Calculated properties

Q: What does r2SCAN meta-GGA give for Sr4Ni (space group Pm-3m, cubic)?
A: The colour CIELAB (L*) is 84, the colour CIELAB (a*) is -3, the colour CIELAB (b*) is 8 and the colour CIELAB (C*) is 9.

Q: What does r2SCAN meta-GGA give for La2AuGaAl6 (space group P4mm, tetragonal)?
A: The mean Bader basin volume (La) is 23.2 Å³, the mean Bader basin volume (Au) is 34.9 Å³, the mean Bader basin volume (Ga) is 28.7 Å³ and the mean Bader basin volume (Al) is 16.3 Å³.